DFT results

The (10$\bar{1}$0) facet of La-Pt-Zn-Al compound LaPt$_4$Zn$_2$Al (space group R$\bar{3}$m) (3.7 Å thick) was studied in r2SCAN meta-GGA, where its mean distance to the nearest neighbour equals 2.547 Å, its distance between the film's outermost nuclei equals 2.919 Å and its shortest distance between two atoms equals 2.473 Å. The (010) facet of yttrium silver silicide (Y$_3$Ag$_2$Si$_4$) (space group C2/m) (8.4 Å thick) was studied in r2SCAN meta-GGA, where its mean distance to the nearest neighbour equals 2.569 Å, its distance between the film's outermost nuclei equals 6.523 Å and its shortest distance between two atoms equals 2.320 Å. The (001) facet of iridium antimonide (IrSb$_2$) (space group P2$_1$/c) (12.2 Å thick) was studied in r2SCAN meta-GGA, where its mean distance to the nearest neighbour equals 2.582 Å, its distance between the film's outermost nuclei equals 10.22 Å and its shortest distance between two atoms equals 2.520 Å. Within r2SCAN meta-GGA, the (11$\bar{2}$0) facet of Ba-Rh-In compound BaRh$_2$In (space group R$\bar{3}$m) (9.2 Å thick) is found to have a mean distance to the nearest neighbour of 2.692 Å, a distance between the film's outermost nuclei of 7.418 Å and a shortest distance between two atoms of 2.583 Å. an ordered In$_{0.2}$Ga$_{0.8}$P$_{0.2}$As$_{0.8}$(11$\bar{2}$0) slab (space group R3m) (4.0 Å thick) was studied in HSE06 hybrid DFT, where its mean distance to the nearest neighbour equals 2.392 Å, its distance between the film's outermost nuclei equals 2.912 Å and its shortest distance between two atoms equals 2.289 Å. The (11$\bar{2}$0) facet of Cs-Li-Tl-Bi compound CsLiTlBi (space group R3m) (4.9 Å thick) was studied in HSE06 hybrid DFT, where its mean distance to the nearest neighbour equals 3.101 Å, its distance between the film's outermost nuclei equals 3.283 Å and its shortest distance between two atoms equals 2.679 Å. A (110) film of Fe-Co-Al compound FeCo$_5$Al$_4$ (about 8 Å thick, with tin in place of the outermost aluminum) was studied in DFT (PBEsol), where its mean distance to the nearest neighbour equals 2.406 Å, its height between the outermost atoms equals 7.013 Å and its distance from a replaced site to the nearest atom of the rest of the film equals 2.493 Å. a GeTe(100) slab (space group P4/m) (11.1 Å thick) was studied in r2SCAN meta-GGA, where its mean distance to the nearest neighbour equals 2.730 Å, its distance between the film's outermost nuclei equals 8.615 Å and its shortest distance between two atoms equals 2.702 Å.